Q: What does r²SCAN give for CoAlB (space group I-4m2)?
A: The maximum atomic magnetic moment μ_max is 0.71 μB, the Js is 0.00 T, the absolute spin polarisation at the Fermi level is 0.00 % and the energy advantage of parallel spin alignment over the best alternative arrangement is -11 meV per magnetic atom.

Task: estimate the r2SCAN+rVV10 result for FS₄Ti₃ (space group P1, triclinic).
Answer: maximum atomic magnetic moment μ_max 0.67 μB, Js 0.01 T and absolute spin polarisation at the Fermi level 12 %

Task: estimate the r²SCAN result for O₅RuTa (space group P2₁/c, monoclinic).
Answer: maximum atomic magnetic moment μ_max 1.07 μB, Js 0.00 T and energy advantage of parallel spin alignment over the best alternative arrangement -186.5 meV per magnetic atom

Task: estimate the r2SCAN+U result for NiO₅Zr₂ (space group P2₁/c, monoclinic) (remark: the magnetic order is undecided).
Answer: maximum atomic magnetic moment μ_max 1.64 μB, Js 0.26 T and energy advantage of parallel spin alignment over the best alternative arrangement 0.0 meV per magnetic atom

Task: estimate the HSE06 result for SrNi6PtAl6O18 (space group R-3).
Answer: maximum atomic magnetic moment μ_max 1.67 μB, Js 0.00 T and energy advantage of parallel spin alignment over the best alternative arrangement -37 meV per magnetic atom

Q: What does r2SCAN+rVV10 give for BaFe₂Hg₃O₁₂Os₂ (space group Pn-3, cubic) (remark: the magnetic order is undecided)?
A: The maximum atomic magnetic moment μ_max is 3.82 μB and the Js is 0.00 T.

Q: What does r2SCAN+U give for BGaMnO₅ (space group P2₁/c, monoclinic)?
A: The maximum atomic magnetic moment μ_max is 2.52 μB, the Js is 0.00 T and the energy advantage of parallel spin alignment over the best alternative arrangement is -2.5 meV per magnetic atom.

Task: estimate the r2SCAN+rVV10 result for Mo3Te5 (space group R-3m) (remark: the magnetic order is undecided).
Answer: maximum atomic magnetic moment μ_max 0.27 μB, Js 0.01 T, absolute spin polarisation at the Fermi level 85 % and energy advantage of parallel spin alignment over the best alternative arrangement 1 meV per magnetic atom

Q: What does r2SCAN+U give for PbCuO2 (space group Imma)?
A: The maximum atomic magnetic moment μ_max is 0.62 μB, the Js is 0.00 T and the energy advantage of parallel spin alignment over the best alternative arrangement is -62 meV per magnetic atom.

Q: What does r²SCAN give for Fe₂Si (space group P-3m1, trigonal)?
A: The maximum atomic magnetic moment μ_max is 2.83 μB, the Js is 0.00 T, the absolute spin polarisation at the Fermi level is 0.00 % and the energy advantage of parallel spin alignment over the best alternative arrangement is -27 meV per magnetic atom.

Task: estimate the r2SCAN+U result for MnFeSbO6 (space group Pmn21).
Answer: maximum atomic magnetic moment μ_max 3.98 μB, Js 0.00 T and energy advantage of parallel spin alignment over the best alternative arrangement -40 meV per magnetic atom

Task: estimate the r2SCAN+U result for AuCrMoO₆Ti (space group Pmmm, orthorhombic).
Answer: maximum atomic magnetic moment μ_max 2.95 μB, Js 0.00 T and energy advantage of parallel spin alignment over the best alternative arrangement -5 meV per magnetic atom

Task: estimate the r2SCAN+U result for Cu₂Ni₂O₅ (space group C2/m, monoclinic).
Answer: maximum atomic magnetic moment μ_max 1.58 μB, Js 0.13 T and absolute spin polarisation at the Fermi level 100 %

Q: What does r2SCAN+U+rVV10 give for BiNi₃O₆ (space group Pc, monoclinic) (remark: the magnetic order is undecided)?
A: The maximum atomic magnetic moment μ_max is 1.67 μB, the Js is 0.11 T, the absolute spin polarisation at the Fermi level is 91 % and the energy advantage of parallel spin alignment over the best alternative arrangement is -10 meV per magnetic atom.

Q: What does r2SCAN+U give for Mo₃O₅ (space group P-3c1, trigonal)?
A: The maximum atomic magnetic moment μ_max is 1.69 μB and the Js is 0.00 T.

Q: What does r2SCAN+rVV10 give for As₂Ti₅ (space group Pmc2₁, orthorhombic)?
A: The maximum atomic magnetic moment μ_max is 0.40 μB, the Js is 0.00 T and the absolute spin polarisation at the Fermi level is 0.00 %.